Formula & Space group & Method & ε_2^inter(0.5 eV) & ε_2^inter(0.75 eV) & ε_2^inter(1 eV) & ε_2^inter(1.25 eV) & ε_2^inter(1.5 eV) & ε_2^inter(2 eV) \\
\hline
Zr₆AgAu intermetallic & Pm3̄ & DFT (r2SCAN) & 66 & 45 & 53 & 41 & 45 & 23 \\
Sc₃Ta₂NbC₆ (scandium tantalum niobium carbide) & C2/m & DFT (r2SCAN) & 26 & 32 & 27 & 22 & 19 & 15 \\